First-principles data

crystal	system	functional	remark	initial-state O 1s binding-energy shift (relative to its element's mean in the defect-free film) [eV]	initial-state O 1s binding-energy shift (relative to the same atom without the defect) [eV]
a-InGaZnO4 model prepared by cooling at 3 K/ps	O atom (bonded to 1 In and 2 Ga; 2.76 Å from the defect) at interstitial H (charge -1; as H on metal; nearest metals In at 1.8 Å, Ga at 2.7 Å, Zn at 2.9 Å, Ga at 2.9 Å and In at 2.9 Å)	r2SCAN	not checked against measurements; a learned potential made the glass; usually not the lowest form at this charge; includes a lasting rearrangement of the glass; without the cell's charged background, about 0.2 eV higher per unit of positive charge; with the core hole its sign may differ	0.36	-0.09